Calculated properties

We ran r2SCAN meta-GGA on the (11-20) surface of rhombohedral CrCsSe2 (#166) (3.9 Å thick film) and found that its electron work function is 3.33 eV.

When a (100) film of Ca2AlF8 (about 13 Å thick (on the ordered crystal's own axes), with Mg for the outermost Ca) is calculated with HSE06 hybrid DFT, the electron work function is 9.78 eV.